Simulation summary

* Sc3Hf4NbN8 [R-3m]: DFT (r2SCAN) interband imaginary permittivity ε″ at 0.5 eV 51, interband imaginary permittivity ε″ at 0.75 eV 70, interband imaginary permittivity ε″ at 1 eV 45, interband imaginary permittivity ε″ at 1.25 eV 17, interband imaginary permittivity ε″ at 1.5 eV 8.2, interband imaginary permittivity ε″ at 2 eV 2.5
* PPtSc2 [Amm2, no. 38]: DFT (r2SCAN) interband imaginary permittivity ε″ at 3 eV 15, interband imaginary permittivity ε″ at 5 eV 11
* MgPt7As2 [I4/mmm]: DFT (r2SCAN) interband imaginary permittivity ε″ at 0.5 eV 44, interband imaginary permittivity ε″ at 0.75 eV 41, interband imaginary permittivity ε″ at 1 eV 41, interband imaginary permittivity ε″ at 1.25 eV 28, interband imaginary permittivity ε″ at 1.5 eV 29, interband imaginary permittivity ε″ at 2 eV 24
* Au2In6Sr [P4/mmm, no. 123]: DFT (r2SCAN) interband imaginary permittivity ε″ at 3 eV 7.6, interband imaginary permittivity ε″ at 5 eV 2.3
* La3RhAu [Cmcm]: DFT (r2SCAN) interband imaginary permittivity ε″ at 3 eV 10, interband imaginary permittivity ε″ at 5 eV 7.6
* Au3RhZn4 [P4/mmm, no. 123]: DFT (r2SCAN) interband imaginary permittivity ε″ at 0.5 eV 89, interband imaginary permittivity ε″ at 0.75 eV 55, interband imaginary permittivity ε″ at 1 eV 41, interband imaginary permittivity ε″ at 1.25 eV 29, interband imaginary permittivity ε″ at 1.5 eV 20, interband imaginary permittivity ε″ at 2 eV 12
* AuBa2P2 [C2/m, no. 12]: r²SCAN+rVV10 interband imaginary permittivity ε″ at 0.5 eV 2.1, interband imaginary permittivity ε″ at 0.75 eV 2.7, interband imaginary permittivity ε″ at 1 eV 4.3, interband imaginary permittivity ε″ at 1.25 eV 7.0, interband imaginary permittivity ε″ at 1.5 eV 9.3, interband imaginary permittivity ε″ at 2 eV 11
* NbNiP2 [Pnma, no. 62]: DFT (r2SCAN) interband imaginary permittivity ε″ at 3 eV 14, interband imaginary permittivity ε″ at 5 eV 16
* Au6LaZn6 [Immm, no. 71]: DFT (r2SCAN) interband imaginary permittivity ε″ at 0.5 eV 130, interband imaginary permittivity ε″ at 0.75 eV 86, interband imaginary permittivity ε″ at 1 eV 55, interband imaginary permittivity ε″ at 1.25 eV 33, interband imaginary permittivity ε″ at 1.5 eV 26, interband imaginary permittivity ε″ at 2 eV 21
* Nb12Ga3Sn [Pmmm]: DFT (r2SCAN) interband imaginary permittivity ε″ at 0.5 eV 117, interband imaginary permittivity ε″ at 0.75 eV 64, interband imaginary permittivity ε″ at 1 eV 30, interband imaginary permittivity ε″ at 1.25 eV 33, interband imaginary permittivity ε″ at 1.5 eV 30, interband imaginary permittivity ε″ at 2 eV 28
* Al4Ga7Zn [P-1, no. 2]: DFT (r2SCAN) interband imaginary permittivity ε″ at 3 eV 4.4, interband imaginary permittivity ε″ at 5 eV 0.88
* Au8Bi3Sr [R3m, no. 160]: DFT (r2SCAN) interband imaginary permittivity ε″ at 0.5 eV 63, interband imaginary permittivity ε″ at 0.75 eV 47, interband imaginary permittivity ε″ at 1 eV 36, interband imaginary permittivity ε″ at 1.25 eV 35, interband imaginary permittivity ε″ at 1.5 eV 30, interband imaginary permittivity ε″ at 2 eV 27
* TiRh5Ga2 [I4/mmm]: DFT (r2SCAN) interband imaginary permittivity ε″ at 0.5 eV 57, interband imaginary permittivity ε″ at 0.75 eV 64, interband imaginary permittivity ε″ at 1 eV 48, interband imaginary permittivity ε″ at 1.25 eV 45, interband imaginary permittivity ε″ at 1.5 eV 36, interband imaginary permittivity ε″ at 2 eV 36
* Cu2F8Y [I422, no. 97]: DFT (r2SCAN) interband imaginary permittivity ε″ at 3 eV 0.46, interband imaginary permittivity ε″ at 5 eV 1.8
* LaCu2Al10 [Fmmm]: DFT (r2SCAN) interband imaginary permittivity ε″ at 3 eV 15, interband imaginary permittivity ε″ at 5 eV 4.8
* Cu2SSe3SnZn [Cm, no. 8]: DFT (r2SCAN) interband imaginary permittivity ε″ at 3 eV 3.4, interband imaginary permittivity ε″ at 5 eV 6.5
* NbRu4Ti3 [Pmmm, no. 47]: DFT (r2SCAN) interband imaginary permittivity ε″ at 0.5 eV 46, interband imaginary permittivity ε″ at 0.75 eV 36, interband imaginary permittivity ε″ at 1 eV 24, interband imaginary permittivity ε″ at 1.25 eV 20, interband imaginary permittivity ε″ at 1.5 eV 21, interband imaginary permittivity ε″ at 2 eV 33
* IrNbTiW [F-43m, no. 216]: DFT (r2SCAN) interband imaginary permittivity ε″ at 0.5 eV 31, interband imaginary permittivity ε″ at 0.75 eV 57, interband imaginary permittivity ε″ at 1 eV 42, interband imaginary permittivity ε″ at 1.25 eV 42, interband imaginary permittivity ε″ at 1.5 eV 55, interband imaginary permittivity ε″ at 2 eV 42
* LaYAuSi3 [Fmmm]: DFT (r2SCAN) interband imaginary permittivity ε″ at 0.5 eV 42, interband imaginary permittivity ε″ at 0.75 eV 16, interband imaginary permittivity ε″ at 1 eV 19, interband imaginary permittivity ε″ at 1.25 eV 23, interband imaginary permittivity ε″ at 1.5 eV 21, interband imaginary permittivity ε″ at 2 eV 22
* Ti6GeN [R-3m]: DFT (r2SCAN) interband imaginary permittivity ε″ at 3 eV 13, interband imaginary permittivity ε″ at 5 eV 7.9
* Ag2MgY [Fm-3m, no. 225]: DFT (r2SCAN) interband imaginary permittivity ε″ at 3 eV 6.9, interband imaginary permittivity ε″ at 5 eV 6.9
* Y3NbRu4 [P4/mmm]: DFT (r2SCAN) interband imaginary permittivity ε″ at 0.5 eV 48, interband imaginary permittivity ε″ at 0.75 eV 33, interband imaginary permittivity ε″ at 1 eV 28, interband imaginary permittivity ε″ at 1.25 eV 29, interband imaginary permittivity ε″ at 1.5 eV 24, interband imaginary permittivity ε″ at 2 eV 19
* B2InZr2 [Cmmm, no. 65]: DFT (r2SCAN) interband imaginary permittivity ε″ at 3 eV 17, interband imaginary permittivity ε″ at 5 eV 9.3
* Au3Ti4W [P4/mmm, no. 123]: DFT (r2SCAN) interband imaginary permittivity ε″ at 0.5 eV 78, interband imaginary permittivity ε″ at 0.75 eV 46, interband imaginary permittivity ε″ at 1 eV 29, interband imaginary permittivity ε″ at 1.25 eV 24, interband imaginary permittivity ε″ at 1.5 eV 19, interband imaginary permittivity ε″ at 2 eV 23
* Nb2V3Fe [P63/mmc]: DFT (r2SCAN) interband imaginary permittivity ε″ at 0.5 eV 62, interband imaginary permittivity ε″ at 0.75 eV 54, interband imaginary permittivity ε″ at 1 eV 45, interband imaginary permittivity ε″ at 1.25 eV 42, interband imaginary permittivity ε″ at 1.5 eV 41, interband imaginary permittivity ε″ at 2 eV 36
* BaGe2 [P-3m1, no. 164]: DFT (r2SCAN) interband imaginary permittivity ε″ at 0.5 eV 14, interband imaginary permittivity ε″ at 0.75 eV 16, interband imaginary permittivity ε″ at 1 eV 14, interband imaginary permittivity ε″ at 1.25 eV 12, interband imaginary permittivity ε″ at 1.5 eV 14, interband imaginary permittivity ε″ at 2 eV 17
* Au2CaLaZn2 [P-3m1, no. 164]: DFT (r2SCAN) interband imaginary permittivity ε″ at 0.5 eV 92, interband imaginary permittivity ε″ at 0.75 eV 46, interband imaginary permittivity ε″ at 1 eV 33, interband imaginary permittivity ε″ at 1.25 eV 19, interband imaginary permittivity ε″ at 1.5 eV 13, interband imaginary permittivity ε″ at 2 eV 10
* BiMgO6Te [P-31c, no. 163]: DFT (r2SCAN) interband imaginary permittivity ε″ at 0.5 eV 0.01, interband imaginary permittivity ε″ at 0.75 eV 0.00, interband imaginary permittivity ε″ at 1 eV 0.24, interband imaginary permittivity ε″ at 1.25 eV 1.3, interband imaginary permittivity ε″ at 1.5 eV 1.7, interband imaginary permittivity ε″ at 2 eV 1.8
* O2S2Sc3 [C2/m, no. 12]: DFT (r2SCAN) interband imaginary permittivity ε″ at 3 eV 0.31, interband imaginary permittivity ε″ at 5 eV 6.7
* AuSb2Sn2 [Pbam, no. 55]: r²SCAN+rVV10 interband imaginary permittivity ε″ at 3 eV 13, interband imaginary permittivity ε″ at 5 eV 4.1
* IrO4Rh [I4_1md, no. 109]: DFT (r2SCAN) interband imaginary permittivity ε″ at 3 eV 6.3, interband imaginary permittivity ε″ at 5 eV 6.8
* CaPtZnGe2 [I-4m2]: DFT (r2SCAN) interband imaginary permittivity ε″ at 0.5 eV 31, interband imaginary permittivity ε″ at 0.75 eV 32, interband imaginary permittivity ε″ at 1 eV 27, interband imaginary permittivity ε″ at 1.25 eV 20, interband imaginary permittivity ε″ at 1.5 eV 10, interband imaginary permittivity ε″ at 2 eV 14